Simulation summary

r2SCAN predicts that a V_Ga (q = 0) center in hexagonal Sc2PdGa3 (P6_3/mmc) (36-atom supercell) has a mean outward NN displacement Δr around the defect of -0.038 Å and a maximum host-atom displacement of 0.226 Å.
r2SCAN+SOC predicts that an As_P center in tetragonal YFe2GeP (I4mm) (on 1 of 5 sublattice sites) has a substitution energy of 1.0 eV.
r2SCAN gives a Pd_Mg (q = 0) center in tetragonal Mg2PdBi (P4/mmm) (32-atom supercell) a mean outward NN displacement Δr around the defect of -0.051 Å and a maximum host-atom displacement of 0.335 Å.
optB88-vdW predicts that a Sc_In (q = 0) center (site 2 of 2) in monoclinic YScIn2N4 (C2/m) (32-atom supercell) has a computed largest spacing between adjacent energy levels near the Fermi level of 1.175 eV and a computed energy of the lowest unoccupied state relative to the highest occupied state of 1.175 eV.
HSE06 gives a (10-10)-oriented surface of hexagonal Ba2SrAu6 (P6/mmm) (t_film = 21.4 Å) (remark: doubtful: it includes the strain energy of another functional's geometry) a surface formation energy of 0.6 J m-2.
MACE-MPA-0 (machine-learned potential) predicts that Pt6Al5In3Si (R3) has a formation energy of -0.7 eV per atom.
r2SCAN gives a C_i (q = 0) center in hexagonal RhZn2Ga (P6_3/mmc) (32-atom supercell) a D(E) averaged from about 0.4 eV below to about 0.4 eV above EF of 0.276 states/eV per atom.
HSE06 predicts that the (110) surface of Sr4RhAg (C2/c) (14.3 Å film) has a computed VBM–CBM gap of 0.0 eV.
optB88-vdW gives monoclinic HfZr3S6Se2 (P2/m) (remark: doubtful: it includes the strain energy of another functional's geometry) a formation energy of -1.8 eV per atom.
HSE06 gives orthorhombic CaAg2GeS4 (I222) a 50th-percentile optical transition energy of 6.830 eV.
r2SCAN+D3(BJ)-ATM gives a Nb_V center in orthorhombic gallium vanadate (GaVO4) (Cmcm) (on 1 of 6 sublattice sites) (remark: doubtful: it includes the strain energy of another functional's geometry) a substitution energy of -0.5 eV.
r2SCAN gives Zn substituting for Ga in La2Cu2Ga (P4/mbm) (1 in 6) a substitution energy of 0.6 eV.
r2SCAN gives orthorhombic MgZnW2N4 (Imm2) an electron effective mass m* of 0.63 mₑ.
HSE06 predicts that a H_i (q = 0) center in cubic ZrTa2 (Fd-3m) (24-atom cell, Ta-rich growth conditions) (remark: doubtful: it includes the strain energy of another functional's geometry) has a formation energy of -1.4 eV.
r2SCAN gives a sheet of orthorhombic CdSnSCl2 (Cmcm) (thickness 1 layer) an electron affinity (EA) of 3.0 eV.
HSE06 gives a Ge_i (q = 0) center in monoclinic Ir3PtGe4 (Pm) (32-site supercell, all Δμ = 0 relative to the elemental phases) (remark: doubtful: it includes the strain energy of another functional's geometry) a formation energy of 2.6 eV.